[DD-PBE0 on HSE06 geometries] bixbyite In2O3, substitutional germanium on the indium site complexed with substitutional zinc on the indium site, charge +1, spin 1/2, on the In site with 6 O at a mean 2.18 Å and the In site with 6 O at a mean 2.19 Å, about C1 symmetry, nucleus: Zn with 5 O at 2.04 to 2.19 Å, part of the defect, 2.19 Å from the atom with the most spin (remark: a lower, rearranged state exists): eQV_zz/h (⁶⁷Zn) = -14.7 MHz, N↑ − N↓ in the atom's Voronoi cell = 0.007 electrons
[ωB97M-V//r2SCAN+rVV10] fluorinated (0001)-oriented alpha-phase Al2O3, fluorine areal density 15.3×10¹⁴ cm⁻², ligand transfer F* + SiFCl3 → Cl* + SiF2Cl2, which hands Cl to a top Al atom (originally bonded to 3 O and 3 F), surface unit cell of 1.37 nm² (remark: not checked against measurements; a surface atom is also pulled from its site; the product has a lower form): ΔE (separated reactants → separated products) = 2.65 eV, desorption energy of the gaseous reaction product = 0.92 eV
[PBEsol on HSE06 geometries] hexagonal GeO2, substitutional hafnium on the germanium site complexed with substitutional hafnium on the germanium site, charge +1, spin 1/2, about C1 symmetry, nucleus: O with 1 Ge at 1.73 Å and 1 Hf at 1.92 Å, 2.68 Å from the atom with the most spin (remark: a lower, rearranged state exists): isotropic ¹⁷O HFCC = -1.91 MHz, A_dip(¹⁷O) (A∥ = A_iso + 2A_dip) = -10.4 MHz, oxygen-17 quadrupole coupling constant (QCC) = -4.43 MHz, N↑ − N↓ in the atom's Voronoi cell = 0.065 electrons
[HSE] cubic Y2O3 (space group Ia-3, no. 206), substitutional germanium on the yttrium site complexed with interstitial oxygen, charge 0, spin 1/2, on the Y site with 6 O at a mean 2.28 Å, about C1 symmetry, nucleus: Y with 7 O at 2.18 to 2.61 Å, 2.18 Å from the atom with the most spin (remark: this charge is never the stable one; the isotropic part lacks core polarization): isotropic part of the ⁸⁹Y hyperfine tensor = 2.89 MHz, anisotropic ⁸⁹Y hyperfine parameter b (A∥ = a + 2b) = -0.46 MHz
[DD-PBE0 on HSE06 geometries] m-HfO2, substitutional bromine on the oxygen site, charge 0, spin 1/2, on the O site with 3 Hf at a mean 2.08 Å, about C1 symmetry, nucleus: Br with 3 Hf at 2.49 to 2.68 Å and 4 O at 2.60 to 2.84 Å, part of the defect, 2.49 Å from the atom with the most spin: eQV_zz/h for the bromine-79 nucleus = -85.5 MHz, N↑ − N↓ in the atom's Voronoi cell = 0.014 electrons
[B3LYP-D4/C-PCM] the intermediate in the aqueous cleavage of the Si-N bond of SiCl(OH)2-NHSiH3 (a cluster model of nitride with leftover Cl) by H3PO4 with H3O⁺, 3 further explicit waters, etchant at 1 mol/L, its parts already together, associative path; at this point: adduct: distance between the central Si and the leaving N = 1.912 angstrom
[rev-vdW-DF2] the reaction Si2H6* + Cl* → SiH3SiH2* + HCl* on Si-terminated PtSi(011) (axes b < a < c) precovered with 6.3 Cl per nm², 1.58 nm² cell (remark: this method missed its lab check on clean surfaces' barriers; the layer rearranges into a higher form than its reference, and a lower one may exist; the barrier may be too high, as the path starts above the reactants' lowest state; the surface itself rearranges): reaction barrier referenced to the separately adsorbed reactants = 1.57 eV
[HSE] CaF2 (space group Fm-3m), Na on Ca's site next to interstitial H, in its lowest form at each charge (remark: the supercell may bias an open shell's anisotropy; not checked against measurements): minimum principal component of the elastic dipole tensor, charge state +1, Fermi level at the valence band maximum (positive for expansion) = -1.4 eV, middle eigenvalue of the elastic dipole tensor, charge state +1, EF at the valence band maximum (positive for lattice expansion) = 5.0 eV, largest principal value of the elastic dipole tensor in charge state +1 with the Fermi level at the VBM (positive for lattice expansion) = 8.6 eV
[HISS] V_O near the m-ZrO2(001)/a-SiO2 interface, 6.2 Å from interface 2 in a-SiO2, coordinated by 2 Si (remark: one site in one model; includes a wider rearrangement of the stack; not converged with the cell's size; the same calculation in HSE06 missed its lab check): effective U for charge state +1 = -1.00 eV
[TASK] oxygen vacancy near the a-ZrO2/a-Al2O3 interface, 1.8 Å into the a-ZrO2 from interface 1 (remark: one site in one model; shallow levels aren't counted; a lower structure may be missing): stable charge state at the VBM of amorphous ZrO2 = 2 e, stable charge state with the Fermi level at the conduction band minimum of a-ZrO2 = 0.00 e
[r2SCAN with HSE06 band edges] zinc-blende ZnSe (space group F-43m), interstitial K, in the growth that favours it most, with chemical potentials relative to the elements of -1.4 eV for K (remark: a lower state may be missing; not checked against measurements): E_form at the VBM (q = +1) = 1.44 eV, ΔHf (EF = E_VBM + Eg/2) = 2.65 eV
[HSE] B on Si's site with added H near the interface of SiO2 on Si(001) (model 2), 0.6 Å into the amorphous SiO2 from interface 1 (remark: one site in one model; one charge is only metastable; this method missed its lab check): trap energy ET − EV for the +2/0 transition, referenced to the Si valence band = -0.73 eV, trap energy ET − EV for the +1/0 transition, referenced to the Si valence band = -1.47 eV
[r2SCAN-D4//ωB97X-D3(BJ)] the gas-phase protolysis Si(CH3)2(N(CH3)2)(OCH3) + CH3OH → Si(CH3)(N(CH3)2)(OCH3)2 + CH4: ΔH of reaction at 298 K = -122.5 kJ mol⁻¹
[LAK on r2SCAN geometries] a-In–Ga–Zn–O with cation ratio In:Ga:Zn = 1:4:1, In atom (bonded to 5 O; 3.62 Å from the defect) at an O vacancy holding one H (charge +1; as H on metal; the missing O was bonded to 1 In, 1 Ga and 1 Zn; nearest metals Ga at 1.9 Å, In at 2.1 Å, Zn at 2.2 Å, Ga at 3.5 Å and Zn at 3.6 Å) (remark: such values missed their lab check, which had only other elements; a learned potential made the glass): ¹¹⁵In NMR quadrupolar coupling parameter C_Q = 165 MHz
[DD-PBE0 on HSE06 geometries] ZB InP, substitutional oxygen on the phosphorus site complexed with substitutional sulfur on the phosphorus site, charge +1, spin 1/2, about Cs symmetry, nucleus: In with 4 P at 2.55 to 2.58 Å, 7.05 Å from the atom with the most spin, mean of 2 alike (remark: this charge is never the stable one): N↑ − N↓ in the atom's Voronoi cell = 0.007 electrons
[RPBE] regular Si-O bond near the Al2O3/4H-SiC(0001) interface, 0.0 Å into the amorphous Al2O3 from interface 1, the Si face, (0001), of 4H-SiC against Al2O3, total charge 0, reaction: Si-O + H2 → Si-H + H-O (remark: one path at one site in one model; not checked against measurements): forward energy barrier = 2.20 eV, reverse energy barrier = 0.97 eV, ΔE_rxn = 1.23 eV
[RPBE//rev-vdW-DF2] reaction Ni(EtCp)* → Ni* + (EtCp)* on Al-terminated NiAl(100): activation energy (Ea) relative to the adsorbed reactant state = 1.53 eV
[optB86b-vdW on r2SCAN geometries] B2 Ti1 (space group P6/mmm, no. 191), vacancy-assisted indium migration, Ti-substitutional, in a pair with V_Ti, rich limits at Δμi = 0 or zero vacancy formation energy, whichever is reached first, without other compounds (remark: the same calculation in r2SCAN missed its lab check; may not be converged with the cell's size; diffusion in real samples may be far faster): activation energy of diffusion with equilibrium vacancies, Ti-rich = 10.63 eV, activation energy of diffusion with equilibrium vacancies, B-rich = 7.34 eV
[r2SCAN ΔSCF on r2SCAN+rVV10 geometries] bare hexagonal La2O3(0001), F atom (bonded to Mo, and to 2 La of the surface; one of 2 alike) of intact adsorbed MoF6, coverage 0.83 per nm² (remark: not checked against measurements; partly dissociated, with a bond stretched by over 18%; at best metastable, as a reacted form is lower; a bond of the surface opens; a little less sure, as it converged slowly): F 1s binding energy shift relative to F bonded to Mo in gas-phase MoF6 = -4.03 eV, core-hole screening part of the F 1s CLS relative to F bonded to Mo in an isolated MoF6 molecule = -1.11 eV
[HSE] 4H-SiC, substitutional gallium on the silicon site complexed with an interstitial hydrogen atom, most favourable atomic arrangement for each defect charge (remark: not checked against measurements): relaxation volume in charge state 0 = 7.4 Å^3, slope of the defect formation energy versus biaxial strain in the (001) plane (tensile positive) for charge state 0 = -182 meV/%, strain sensitivity of the defect formation energy under [100] uniaxial tensile stress, signed minimum over orientations (q = 0) = -108 meV/%, strain derivative of the defect formation energy for uniaxial stress along [100] (tensile strain positive), charge state 0, maximum over defect orientations = -44 meV/%
[r2SCAN+rVV10] α-cristobalite SiO2(101) slab bearing 4.9 single silanols (≡Si-OH) per square nanometer of surface, band of the antisymmetric Si-C stretch of CH3 bonded to Si (mixed with the rock of CH3 bonded to Si; one mode per cell) at the reacting site before the step O-SiMe3* + GaMe3 → O-GaMe2* + SiMe4 (earlier: SiMe3(NMe2) binds at O-H and loses NMe2 as HNMe2), 1.6 nm² supercell (remark: less sure, as it couples to atoms that were held): weight of the assigned motion in the band = 43 %
[B3LYP-D4/C-PCM with 12 explicit outer waters] [Ge(C2H5NO2)(OH)(H2O)]⁺(aq), trigonal pyramidal, singlet, ligand bound by 1 carboxyl O, protonated at amine N; ligand, in any protonation state: glycinate: dav(Ge–O_carboxyl) = 2.003 angstrom, Ge–O(H) bond length (avg.) = 1.870 angstrom, average Ge–OH₂ bond length = 2.027 angstrom, H-bond count with outer waters (solute as donor) = 6, number of hydrogen bonds donated to the solute by outer-shell water molecules = 3
[ωB97M-V/SMD//B3LYP-D4 with no outer waters] aqueous conversion of [Hg(C6H5N3)(H2O)5]²⁺ (distorted octahedral, singlet, ligand bound by 1 ring N, protonated at ring N) to [Hg(C6H5N3)(H2O)3]²⁺ (seesaw, singlet, ligand bound by 1 ring N, protonated at ring N), balanced by liquid water; ligand, in any protonation state: benzotriazole (remark: not checked against measurements): ΔG° at 25 °C = -1.6 kJ mol⁻¹
[optB88-vdW//rev-vdW-DF2] elementary step SiHCl3(ads) → SiHCl2(ads) + Cl(ads) on PF3-precovered (2.9 nm⁻²) δ-Ni2Si(100) with Ni termination, indexed in the b < a < c setting, 1.05 nm² surface supercell (remark: the same calculation in rev-vdW-DF2 missed its lab check on clean surfaces' barriers; the layer rearranges into a higher form than its reference, and a lower one may exist; an adsorbed state may be short-lived; it may split as it lands): activation energy (Ea) relative to the adsorbed reactant state = 0.44 eV